compound, space group, theory, result, lab value
monoclinic sodium tin oxide Na2SnO3, "C2/c, #15", HSE06, energy of formation -1.7 eV/atom, Na2SnO3 (phase not stated): formation enthalpy -1.99 eV/atom (298 K)
monoclinic lithium cobalt tantalum sulfide Li2CoTa3S7, "Pm, #6", r²SCAN+rVV10, net moment 0.0 μB/atom, -
tetragonal hafnium tin oxide HfSn2O4, "P42/mbc, #135", r²SCAN+rVV10, energy of formation -2.4 eV/atom, -
orthorhombic Co-Al compound Co5Al6, "Immm, #71", r²SCAN, bulk modulus 152 GPa, -